Simulation summary

| formula | symmetry | system | functional | remark | VBM depth below vacuum [eV] | experiment |
|---|---|---|---|---|---|---|
| I₅Na₄Tl | Immm, No. 71 | (010) slab, 9.9 Å film | PBEsol+D3 | - | 5.5 | - |
| At | Cmce, No. 64 | two-dimensional crystal, 3 layers | HSE12s | - | 6.2 | - |
| SnS2 | R-3m | sheet, 1 layer | LDA | - | 7.0 | SnS2 (P-3m1): ionisation energy = 6.54 eV |
| GeMg₂O₈Sn₂ | C2/m, No. 12 | (100) slab, 15.0 Å film | r2SCAN+rVV10 | - | 6.4 | - |
| Hf₂Pt₃S₇Se₃ | Cm, No. 8 | two-dimensional crystal, 2 layers | r2SCAN+D3(BJ) | doubtful | 5.7 | - |
| CoTeBr | C2/m | sheet, 1 layer | HSE06 | - | 5.9 | - |
| Cu₂MoSe₄ | - | two-dimensional crystal | LDA | - | 5.5 | - |
| O₄ScTa | P2/m, No. 10 | two-dimensional crystal, 2 layers | TASK | - | 8.3 | - |
| HfS₆SnZr | R3, No. 146 | two-dimensional crystal, 3 layers | rVV10 | - | 6.6 | - |
| BiO₃Sr | R-3, No. 148 | (11-20) slab, 9.1 Å film | HSE06 | - | 5.7 | - |
| Ba₂HPPd | P2₁/m, No. 11 | (010) slab, 8.8 Å film | mTASK | - | 1.9 | - |
| Ge₂O₈TiZr | Cmm2, No. 35 | (100) slab, 9.6 Å film | PBEsol | - | 7.3 | - |